DFT results

| crystal | symmetry | system | theory | remark | result |
|---|---|---|---|---|---|
| HfTiAuCu | P4mm | (110) surface, 11.6 Å film | MS0 | - | WF 4.41 eV |
| monoclinic PdNi3N | #8 | - | DFT (PBEsol) | doubtful: the average over energy may be far from the value at the Fermi level itself, and can even change the other way | density of states within about 0.4 eV of the Fermi energy 1.019 states/eV per atom |
| orthorhombic Sc5Pd2As | #69 | neutral Sc self-interstitial, 32-atom simulation cell | vdW-DF-cx | - | density of states within about 0.4 eV of the Fermi energy 1.006 states/eV per atom |
| Zn2Ga2Al3 | C2/m | (100) surface, 11.4 Å film | r2SCAN+SOC | - | density of states within about 0.2 eV of the Fermi energy 0.358 states/eV per atom |
| tetragonal TiMnIr2Co2Al2 | #115 | neutral Co-on-Ti antisite, 32-atom simulation cell | r2SCAN meta-GGA | - | density of states within about 0.4 eV of the Fermi energy 0.259 states/eV per atom; spin polarization ratio near the Fermi energy 41.82 %; net spin magnetization integrated over the cell 25 μB; maximum site-projected spin moment 3.516 μB |
| orthorhombic NbRuCoAg | #47 | - | optB86b-vdW | doubtful: the average over energy may be far from the value at the Fermi level itself, and can even change the other way | spin polarization ratio near the Fermi energy -41.28 % |
| tetragonal Pt2NiZn | #139 | (100)-oriented surface, 3.9 Å thick film | AM05 | - | magnetization M 0.13 μB per atom |
| SnBiSbTe4 | - | neutral Sn-on-Sb antisite in a sheet, 28-atom simulation cell | HISS | doubtful | EA 5.25 eV |